DFT results

compound & space group & theory & atomic volume [A^3/atom] \\
\hline
HfRaSeS$_{2}$ & I4/mcm, No. 140 & r2SCAN+rVV10 & 26.0 \\